Sc₃NiGa₂Al₃ (P-62m, #189)
functional: PET-OMat-S (machine-learned potential)
elastic modulus C44: 91.82 GPa
isotropic Poisson ratio (VRH): 0.204
polycrystalline P-wave velocity: 6.457 km/s
aggregate shear-wave velocity VS: 3.936 km/s
elastic Debye temperature θD: 500.5 K

Ba₄Ra₂As₃I₃ (P-1, #2)
functional: PET-MAD-S 1.6 (machine-learned potential)
VRH shear modulus G: 10.77 GPa
Hill-averaged Young's modulus: 27.88 GPa
highest zone-center phonon frequency of the computed cell: 141.6 1/cm
excess enthalpy over a mechanical mixture of R-3m Ra₂AsI and R-3m Ba₂AsI: -26.50 meV atom⁻¹
isotropic Poisson ratio (VRH): 0.295
polycrystalline P-wave velocity: 2.688 km/s

CuAgHgGeS₄ (I-4, #82)
functional: PBEsol+D3(BJ)
atomic volume: 20.4 Å3/atom

silver zinc phosphate (I-4, #82)
functional: PBEsol+U
lowest zone-center optical phonon frequency (negative if imaginary): 70.82 1/cm
mean high-frequency relative permittivity: 3.154
long-wavelength refractive index n∞ averaged over polarisation directions: 1.776
signed birefringence (nε − nω): -0.011

niobium phosphide (R3m, #160)
functional: hybrid DFT (HSE06)
atomic volume: 15.8 Å3/atom

Mg₂Pb₂SeTe₃ (P-4m2, #115)
functional: HLE16
mean high-frequency relative permittivity: 5.271
long-wavelength refractive index n∞ averaged over polarisation directions: 2.296
signed birefringence (nε − nω): 0.102

SnSi₇ (Pmm2, #25)
functional: DFT (PBEsol)
lowest zone-center optical phonon frequency (negative if imaginary): 73.79 1/cm
mean phonon thermal conductivity κph at a temperature of 300 K: 34.66 W/(m·K)
isotropic average of the lattice thermal conductivity tensor at 300 K in the absence of isotopic disorder: 37.10 W/(m·K)

In₂GeSTe₂ (P3m1, #156)
functional: DFT (r2SCAN)
enthalpy of formation: -0.27 eV per atom

BeZnS₂ (Pmc2₁, #26)
functional: PET-OMat-S+D3(BJ) (machine-learned potential)
lowest zone-center optical phonon frequency (negative if imaginary): 76.75 1/cm

Li₂HgSnSeTe₃ (Cm, #8), +2.4% uniaxial deformation along [010]
functional: hybrid DFT (HSE06)
calculated band gap: 1.14 eV

InGa₄P₃As₂ (R3m, #160), +0.5% uniaxial deformation along [11-20]
functional: DFT (r2SCAN)
remark: without LO-TO splitting
highest Γ-point phonon frequency: 380 1/cm

InAl2AsSb2 (Cm)
functional: DFT (PBEsol)
atomic volume: 28.7 Å3/atom